First-principles data

PBE gives praseodymium oxide bromide [P4/nmm, #129] (remark: doubtful: the run may have ended in a false, metastable or unconverged electronic or spin state) a N(E) within ~0.2 eV of EF of 2.396 states/eV per atom, a spin polarization around the Fermi energy of 100 % and a maximum local spin moment of 1.890 μ_B.

r²SCAN gives SnGe [R-3m, #166] ((11-20)-plane biaxial strain: -4.5%) a N(E) within ~0.2 eV of EF of 0.167 states/eV per atom, an average vF of 4.891 10⁵ m/s, an E_strained − E_unstrained of 39.67 meV/atom and an average in-plane normal stress (+ tensile, − compressive) of -4.749 GPa.

LDA gives Pb2CuCdO4 [P4/mmm] (at 3 GPa) a N(E) within ~0.2 eV of EF of 0.114 states/eV per atom.

PBE gives RuNi3GeSi3 [Pm, #6] a N(E) within ~0.2 eV of EF of 0.260 states/eV per atom.

MS2 gives CoPt2NiAl4 [Pm] a N(E) within ~0.2 eV of EF of 0.291 states/eV per atom.

LDA gives BiP6 [C2/m, #12] a N(E) within ~0.2 eV of EF of 0.402 states/eV per atom.

rev-vdW-DF2 predicts that Cr2Fe2C [P4/mmm, #123] (+2% [001] uniaxial strain) (remark: doubtful: the average over energy may be far from the value at the Fermi level itself, and can even change the other way) has a N(E) within ~0.2 eV of EF of 0.911 states/eV per atom.

PBE gives CaFeCO2 [P4/mmm] (on the lattice of SrFeCO2) a N(E) within ~0.2 eV of EF of 0.340 states/eV per atom, a spin polarization around the Fermi energy of -7.04 % and a maximum local spin moment of 2.201 μ_B.